DFT results

| Compound | Symmetry | Method | Remark | Surface formation energy [J m-2] |
|---|---|---|---|---|
| monoclinic BaSr(O$_2$)$_2$ (100) | C2/m | r²SCAN | - | 0.3 |
| triclinic silver copper tin telluride AgCuSn$_5$Te$_7$ (2-11) | P1 | r²SCAN | perhaps lowered by a distortion | 0.2 |
| monoclinic titanium niobium gallium germanide TiNbGaGe$_3$ (13-1) | C2 | r²SCAN | - | 1.6 |
| tetragonal intermetallic Na$_{14}$Li (111) | P4$_2$/mnm | r²SCAN | perhaps lowered by a distortion | 0.2 |